Simulation summary

Formula; Space group; Case; Functional; Remark; Result; measured
SnPbSTe; No. 160; at 3 GPa; rev-vdW-DF2; -; atomic volume 27.5 A^3/atom; -
Ga2AlP3; P3m1; +1.2% shear strain between [11-20] and [1-100]; DFT (PBE); -; "average nearest-neighbor distance 2.378 Å; min. Al–1NN distance 2.376 Å; d_max from Al to its first coordination shell 2.385 Å"; -
Li6CuZn; No. 187; -; PET-OMAD-S (machine-learned potential); -; "elastic stiffness c44 9.25 GPa; isotropic Poisson ratio (VRH) 0.302; isotropic aggregate V_P 4.120 km s⁻¹; v_t (polycrystal) 2.192 km s⁻¹; elastic-constant Debye temperature T_D 292.1 K"; -
Ti2PtNiGe2; No. 115; -; r2SCAN meta-GGA; -; atomic volume 16.2 A^3/atom; -
PbO; -; 2D sheet, +2% uniaxial strain along a shortest lattice vector, other dimensions held; SevenNet-0+D3(BJ) (machine-learned potential); -; "E_strained − E_unstrained 2.024 meV/atom; uniaxial stress (tension positive) 0.965 N/m"; -
ordered GaP0.125As0.875; No. 6; -; DFT (PBE); -; electron band mass 0.02 m0; -
ScGaO3; No. 12; -2% uniaxial strain along [100]; DFT (PBEsol); -; "lattice parameter a 12.54 Å; unit cell dimension b 3.181 Å; c 5.978 Å; ρ_calc 4.636 g/cm3; average nearest-neighbor distance 1.888 Å; min. O–1NN distance 1.836 Å"; -
MnAu2; No. 139; on the lattice of BeAu2; DFT-LDA; -; magnetization M 1.18 Bohr magnetons per atom; unstrained MnAu2 (tetragonal, I4/mmm): saturation moment per atom = 1.13 μB (in a saturating field, field-induced ferromagnetic state, fields up to 300 kOe, pulsed-field magnetization)
ordered Mg0.5Zn0.5O; No. 156; P3m1 order with 38% unlike pairs; DFT-LDA; -; formation energy from the elements -2.19 eV/atom; -
Li2HgSiTe4; I-42m; -; DFT (PBEsol); doubtful; "average high-frequency dielectric constant 9.000; isotropically averaged refractive index n(λ → ∞) 3.000"; -
Ba2SbVO6; No. 38; -; DFT (PBE); without LO-TO splitting; maximum zone-center phonon frequency (no LO-TO splitting) 823 cm^-1; -
Cs2AgAsBr6; No. 123; -; PET-MAD-S 1.6 (machine-learned potential); without LO-TO splitting; maximum zone-center phonon frequency (no LO-TO splitting) 168 cm^-1; -
CuZnSi2O6; No. 146; -; SevenNet-l3i5 (machine-learned potential); -; "elastic stiffness c44 6.28 GPa; isotropic Poisson ratio (VRH) 0.412"; -
ordered Ge0.75Si0.25O2; No. 148; -; DFT (PBEsol); -; "lattice parameter a 6.538 Å; c 8.172 Å; ρ_calc 6.159 g/cm3; average nearest-neighbor distance 1.853 Å; min. O–1NN distance 1.825 Å; d_max from O to its first coordination shell 1.955 Å"; -
HfSiO4; No. 69; -2.4% uniaxial strain along [010]; r2SCAN meta-GGA; -; "hole eff. mass (directional harmonic avg.) 1.818 m0; E_strained − E_unstrained 2.440 meV/atom; applied uniaxial stress (σ > 0 for tension) -1.277 GPa"; -
ordered Cd0.5Zn0.5O; No. 156; +1.5% biaxial strain in the (0001) plane; DFT (PBE); -; atomic volume 14.7 A^3/atom; -
Pb2SnSSe2; No. 71; -0.75% uniaxial strain along [100]; DFT (PBE); -; computed energy band gap 0.00 eV; -
Ba5OSe4; No. 139; -; SevenNet-l3i5 (machine-learned potential); -; "elastic stiffness c44 12.82 GPa; isotropic Poisson ratio (VRH) 0.283; isotropic aggregate V_P 3.510 km s⁻¹; v_t (polycrystal) 1.931 km s⁻¹; elastic-constant Debye temperature T_D 196.7 K"; -
ordered In0.5Al0.5P0.5Sb0.5; No. 160; +4.5% biaxial strain in the (0001) plane; SevenNet-0 (machine-learned potential); -; atomic volume 28.9 A^3/atom; -
InCuS; No. 67; -; DFT-LDA; -; DOS at E_F 0.219 states/eV per atom; -
PtSi2C2Sn; No. 44; +2% uniaxial strain along [100]; optB88-vdW; -; atomic volume 14.6 A^3/atom; -
HfTiGe2; Cmmm; +2.25% biaxial strain in the (100) plane, other dimensions held; PW91; -; DOS within ~0.2 eV of E_F 0.468 states/eV per atom; -
ordered CuIn0.5Ga0.5O2; No. 10; -1% uniaxial strain along [100]; PBEsol+D3(BJ); doubtful; hole eff. mass (directional harmonic avg.) 1.020 m0; -
Cd2SeTe; P-4m2; -; DFT (PBEsol); -; atomic volume 31.1 A^3/atom; -